Computed values

* single Ni adatom at a close-packed step of Ta(110): transition-state theory on RPBE with PBEsol's prefactor (remark: the same calculation in r2SCAN+rVV10 missed its lab check on barriers) on-terrace surface-diffusion hopping rate per path at 25 °C 15000 s⁻¹, on-terrace surface-diffusion hopping rate per path at 100 °C 620000 s⁻¹, on-terrace surface-diffusion hopping rate per path at 250 °C 4.4e+07 s⁻¹, on-terrace surface-diffusion hopping rate per path at 400 °C 4.6e+08 s⁻¹
* Ag/Zn(0001) (single adatom, B step, triangular microfacet): transition-state theory on PBEsol with r2SCAN+rVV10's prefactor (remark: the same calculation in r2SCAN+rVV10 missed its lab check on barriers; only a scale, as the barrier is under 3 kT) on-terrace surface-diffusion hopping rate per path at 25 °C 8.8e+11 s⁻¹, on-terrace surface-diffusion hopping rate per path at 100 °C 9.5e+11 s⁻¹, on-terrace surface-diffusion hopping rate per path at 250 °C 1e+12 s⁻¹, on-terrace surface-diffusion hopping rate per path at 400 °C 1.1e+12 s⁻¹
* Hf/Al(111) (single adatom, B step, triangular microfacet): transition-state theory on RPBE with r2SCAN+rVV10's prefactor (remark: the same calculation in r2SCAN+rVV10 missed its lab check on barriers; the adatom is metastable, as it's lower once it enters or rearranges the surface; only a scale, as the barrier is under 3 kT) on-terrace surface-diffusion hopping rate per path at 400 °C 1e+11 s⁻¹
* Cr/Hf(0001) (single adatom, B step, triangular microfacet): transition-state theory on RPBE with PBEsol's prefactor (remark: the same calculation in r2SCAN+rVV10 missed its lab check on barriers; the search for paths was incomplete; a saddle lies slightly off the traced path; only a scale, as the barrier is under 3 kT) on-terrace surface-diffusion hopping rate per path at 25 °C 1.4e+11 s⁻¹, on-terrace surface-diffusion hopping rate per path at 100 °C 2.3e+11 s⁻¹, on-terrace surface-diffusion hopping rate per path at 250 °C 4.2e+11 s⁻¹, on-terrace surface-diffusion hopping rate per path at 400 °C 5.9e+11 s⁻¹
* Mn/Au(111) (single adatom, B step, triangular microfacet): transition-state theory on RPBE with r2SCAN+rVV10's prefactor (remark: the same calculation in r2SCAN+rVV10 missed its lab check on barriers; the adatom is metastable, as it's lower once it enters or rearranges the surface; only a scale, as the barrier is under 3 kT) on-terrace surface-diffusion hopping rate per path at 250 °C 2.4e+11 s⁻¹, on-terrace surface-diffusion hopping rate per path at 400 °C 3.9e+11 s⁻¹
* single Fe adatom at a close-packed step of Ir(100): transition-state theory on r2SCAN+rVV10 (remark: this method missed its lab check on barriers) on-terrace surface-diffusion hopping rate per path at 25 °C 3.9e-06 s⁻¹, on-terrace surface-diffusion hopping rate per path at 100 °C 0.017 s⁻¹, on-terrace surface-diffusion hopping rate per path at 250 °C 220 s⁻¹, on-terrace surface-diffusion hopping rate per path at 400 °C 44000 s⁻¹